Cu atom inserted into amorphous La2Hf2O7, charge -1, Fermi level at mid-gap, mean over cells' lowest sites
functional: r²SCAN
remark: not checked against measurements; a learned potential made the glass
dissolution energy relative to bulk Cu: 2.88 eV
solution energy (atomic Cu reference): -1.02 eV

organosilicate glass (SiCOH) with two methyl groups to three Si (modelled as Si27C18O45H54), one Ne atom, at one cell's lowest site, centred 2.35 Å from the nearest atom of the undisturbed glass, closest contact Ne to H 2.49 Å
functional: PBE0-D3(BJ) on r2SCAN+rVV10 geometries
remark: not checked against measurements; the glass is a bond-switching model
solution energy E_sol (gas-phase reference, negative = bound): -0.03 eV

interstitial Ru impurity in hydrogenated silicon carbonitride dielectric (amorphous SiCN:H, [H] = 39 at.%), charge +1, Fermi level at mid-gap, mean over cells' lowest sites
functional: PBEsol on r2SCAN geometries
remark: not checked against measurements; the glass is a bond-switching model; the glass settled further in some cells
dissolution energy relative to bulk Ru: 3.13 eV
solution energy (atomic Ru reference): -4.63 eV

Ga_i in a-C:H with 36 at.% H, charge +1, Fermi level at mid-gap, mean over cells' lowest sites
functional: PBEsol on r2SCAN geometries
remark: not checked against measurements; the glass is a bond-switching model; the glass settled further in some cells
dissolution energy relative to bulk Ga: 2.48 eV
solution energy (atomic Ga reference): -0.58 eV

tantalum nitride (TaN) in P-6m2, hexagonal, Al atom occupying a Ta lattice site (Al_Ta)
functional: r²SCAN
remark: not checked against measurements
solution energy of Al relative to bulk Al and bulk Ta: 2.70 eV

PtAl2 in Fm-3m, N trapped at a vacancy of Pt, N next to 4 Al, including the vacancy's formation, N taken from NH3 with release of H2, removed Pt referred to the pure element
functional: r2SCAN+rVV10 on rescaled r2SCAN geometries
remark: not checked against measurements
solution energy without ZPE correction: 3.22 eV
zero-point-corrected dissolution energy (zero-point term from r²SCAN): 2.77 eV

amorphous SiN:H containing 20 at.% hydrogen (modeled as Si44N62H26), one He atom, at one cell's lowest site, centred 2.18 Å from the nearest atom of the undisturbed glass, closest contact He to H 2.25 Å
functional: PBE0-D3(BJ) on r2SCAN+rVV10 geometries
remark: not checked against measurements; the glass is a bond-switching model
solution energy E_sol (gas-phase reference, negative = bound): 0.04 eV

Cu atom inserted into amorphous Si2N2O, charge 0, mean over cells' lowest sites
functional: DD-PBE0 on r2SCAN geometries
remark: not checked against measurements; a learned potential made the glass; charge or spin leaves the guest in some cells; the guest binds to a flaw of the glass in some cells
solution energy (atomic Cu reference): -1.08 eV

additional Cu atom in carbon-doped oxide (SiCOH) with one methyl per Si atom, charge +1, Fermi level at mid-gap, mean over cells' lowest sites
functional: PBEsol on r2SCAN geometries
remark: not checked against measurements; the glass is a bond-switching model
dissolution energy relative to bulk Cu: 2.46 eV
solution energy (atomic Cu reference): -1.62 eV

silicon oxycarbide (amorphous, 9 at% C, 0 at% H, model formula Si42C10O64), one Xe atom, at one cell's lowest site, centred 3.45 Å from the nearest atom of the undisturbed glass, closest contact Xe to O 3.46 Å
functional: PBE0-D3(BJ) on r2SCAN+rVV10 geometries
remark: not checked against measurements; the glass is a bond-switching model
solution energy E_sol (gas-phase reference, negative = bound): -0.46 eV

Ru atom inserted into amorphous TiO2, charge 0, mean over cells' lowest sites
functional: HSE06 on r2SCAN geometries
remark: not checked against measurements; a learned potential made the glass
solution energy (atomic Ru reference): -3.18 eV

a-TiO2, one H2O molecule, at one cell's lowest site, centred 2.32 Å from the nearest atom of the undisturbed glass, closest contact H to O 1.95 Å
functional: PBE0-D3(BJ) on r2SCAN+rVV10 geometries
remark: not checked against measurements; a learned potential made the glass; for the intact gas, which may also react with the glass
solution energy E_sol (gas-phase reference, negative = bound): -0.89 eV

a-HfAl2O5, one He atom, at one cell's lowest site, centred 2.35 Å from the nearest atom of the undisturbed glass, closest contact He to O 2.44 Å
functional: PBE0-D3(BJ) on r2SCAN+rVV10 geometries
remark: not checked against measurements; a learned potential made the glass
solution energy E_sol (gas-phase reference, negative = bound): 0.27 eV

an extra Mo atom in fluorosilicate glass (SiOF) with 7% F, charge +3, Fermi level at mid-gap, mean over cells' lowest sites
functional: r²SCAN
remark: not checked against measurements; the glass is a bond-switching model
dissolution energy relative to bulk Mo: 8.52 eV
solution energy (atomic Mo reference): 2.90 eV

pentatitanium trisilicide (Ti5Si3) in P63/mcm, hexagonal, Mo at an interstitial site (Mo_i)
functional: optB86b-vdW on r2SCAN geometries
remark: not checked against measurements; a lower, disordered structure isn't counted; it pushes an atom of Si off its site
dissolution energy of Mo, referenced to bulk Mo: 2.44 eV

titanium monosilicide (TiSi) in Pnma, orthorhombic, C bound to the Ti vacancy, C next to 2 Si and 3 Ti, including the vacancy's formation, C taken from CH4 with release of H2, removed Ti referred to the pure element
functional: RPBE on rescaled r2SCAN geometries
remark: not checked against measurements
solution energy without ZPE correction: 5.69 eV
zero-point-corrected dissolution energy (zero-point term from r²SCAN): 5.15 eV

trinickel silicide (Ni3Si) in Pm-3m, cubic, N at an interstitial site (N_i), most stable site, N next to 6 Ni, N taken from NH3 with release of H2
functional: RPBE on rescaled r2SCAN geometries
remark: not checked against measurements
solution energy without ZPE correction: 3.05 eV
zero-point-corrected dissolution energy (zero-point term from r²SCAN): 2.68 eV

an extra Bi atom in amorphous Pd78Cu6Si16, relaxed from the largest voids, mean over sites
functional: r²SCAN
remark: not checked against measurements; a learned potential made the glass
dissolution energy relative to bulk Bi: 0.05 eV
transition-state solution energy for the easiest hop, relative to bulk bismuth: 1.02 eV

rhenium (Re) in P63/mmc, hexagonal, substitutional Mo (Mo_Re)
functional: PBEsol on r2SCAN geometries
remark: not checked against measurements
dissolution energy of Mo, referenced to bulk Mo: 0.49 eV

Si atom inserted into amorphous Ta4N, relaxed from the largest voids, mean over sites
functional: r²SCAN
remark: not checked against measurements; a learned potential made the glass
dissolution energy relative to bulk Si: -1.40 eV

extra Zn atom in amorphous SiOₓ with x = 1.5, charge +1, Fermi level at mid-gap, mean over cells' lowest sites
functional: HSE06 on r2SCAN geometries
remark: not checked against measurements; the glass is a bond-switching model
solution energy (atomic Zn reference): 1.65 eV

hydrogenated amorphous silicon carbonitride (SiCN:H) with 21% H (modelled as Si46N32C26H28), one HCl molecule, at one cell's lowest site, centred 2.45 Å from the nearest atom of the undisturbed glass, closest contact H to N 1.73 Å
functional: r2SCAN+rVV10
remark: not checked against measurements; the glass is a bond-switching model; bonds of the glass change; for the intact gas, which may also react with the glass; counted from a lower form of the glass
solution energy E_sol (gas-phase reference, negative = bound): -0.58 eV
zero-point energy correction to the solution energy: 0.04 eV

Ta2C in P-3m1, Al on Ta's site, rich limits set by the pure elements or spontaneous vacancies, ignoring other compounds
functional: RPBE on r2SCAN geometries
remark: not checked against measurements
solution energy of Al under Ta-rich conditions, relative to bulk Al: 1.74 eV
solution energy of Al under C-rich conditions, relative to bulk Al: 0.75 eV

Si36O75H6 model of amorphous SiO2 with a 1:6 OH-to-Si ratio, one N2 molecule, at one cell's lowest site, centred 3.17 Å from the nearest atom of the undisturbed glass, closest contact N to O 3.05 Å
functional: r2SCAN+rVV10
remark: not checked against measurements; the glass is a bond-switching model
solution energy E_sol (gas-phase reference, negative = bound): -0.30 eV
zero-point energy correction to the solution energy: 0.03 eV